Simulation summary

A pair made of Be incorporated on the Ga sublattice and P incorporated on the N sublattice (Be_Ga–P_N) in wurtzite GaN (charge state +1) was studied in r2SCAN (remark: such values missed their lab check, which had only other elements), where its Ga 2p EB(defective) − EB(pristine) in the initial-state picture for an atom 2.8 Å from the defect centre equals 0.83 eV, its initial-state Ga 2p BE shift vs. the perfect crystal (avg. of 2 atoms, 3.0 Å from defect center) equals 0.42 eV, its initial-state Ga 2p BE shift vs. the perfect crystal (avg. of 2 atoms, 3.1 Å from defect center) equals 0.54 eV, its Ga 2p EB(defective) − EB(pristine) in the initial-state picture for an atom 3.3 Å from the defect centre equals 0.22 eV, its Ga 2p EB(defective) − EB(pristine) in the initial-state picture for an atom 3.5 Å from the defect centre equals 0.31 eV and its Ga 2p EB(defective) − EB(pristine) in the initial-state picture for an atom 3.6 Å from the defect centre equals 0.17 eV.
Within r2SCAN, a pair made of C incorporated on the O sublattice and Ti incorporated on the Ga sublattice (C_O–Ti_Ga) in monoclinic Ga₂O₃ (-1 charge state, on the oxygen site coordinated by 4 Ga at 1.87 to 2.07 Å and the gallium site coordinated by 6 O at 1.94 to 2.07 Å) (remark: such values missed their lab check, which had only other elements) is found to have a Ga 2p EB(defective) − EB(pristine) in the initial-state picture for an atom 2.3 Å from the defect centre of -0.59 eV, a Ga 2p EB(defective) − EB(pristine) in the initial-state picture for an atom 2.4 Å from the defect centre of -0.62 eV and a Ga 2p EB(defective) − EB(pristine) in the initial-state picture for an atom 2.6 Å from the defect centre of -0.90 eV.
A pair made of Se incorporated on the As sublattice and H at an interstitial site (Se_As–Hᵢ) in zinc-blende GaAs (No. 216) (charge state 0) was studied in r2SCAN (remark: such values missed their lab check, which had only other elements; one k-point can split like atoms by about 0.3 eV), where its Ga 2p EB(defective) − EB(pristine) in the initial-state picture for an atom 0.8 Å from the defect centre equals -0.77 eV, its initial-state Ga 2p BE shift vs. the perfect crystal (avg. of 3 atoms, 4.0 Å from defect center) equals -0.13 eV and its initial-state Ga 2p BE shift vs. the perfect crystal (avg. of 3 atoms, 4.1 Å from defect center) equals 0.30 eV.